According to r²SCAN, Ca1 Cu1(100) [P2_1/m] (terminated by Ca1 Cu1 over Ca1 Cu1) has a WF of 2.71 eV.

According to r²SCAN, Ag1 Ca2 Pt2(101) [Immm] (terminated by Ca over 2 Pt) has a WF of 2.37 eV.

At the r²SCAN level, Ca2 Ga4 Ir3 Pd1(101) [P-4m2] (terminated by PdGa over IrGa) shows a WF of 4.61 eV.

According to r²SCAN, the (110) surface of Fe5B3 [I4/mcm] (ending in half a plane of B over Fe4B2) has a WF of 4.80 eV.

According to r²SCAN, Al4 Co1 Cu3(001) [P4/mmm] (terminated by Al over Cu, Al and Co) has a WF of 4.64 eV.

At the r²SCAN level, As1 La1 Rh1(101) [I4_1md] (terminated by La over As) shows a WF of 2.74 eV.

At the r²SCAN level, Mg1 Pd1 Si1(100) [P2_1/c] (terminated by Pd over MgSi) shows a WF of 4.41 eV.

At the r²SCAN level, Ga3 Sn1 Sr2 Zn4(001) [P-4m2] (terminated by half a layer of Zn over Sr) shows a WF of 3.41 eV.